First-principles data

According to PBEsol ΔSCF on r2SCAN+rVV10 geometries, an Al atom (bonded to 2 C and Cl, and to N of the surface) of intact adsorbed AlMe2Cl on (10-10) surface of AlN with one NH2 group bound to each outermost aluminum atom and one hydrogen atom to each outermost nitrogen atom (adsorbed at an areal density of 1.08/nm²) (remark: its lab check passed, but had no case like this; its calibration, in a metal, may not carry over) has an Al 2p3/2 BE (vs. E_vac of the adsorbate-free surface, one-point calibration to experiment) of 77.19 eV.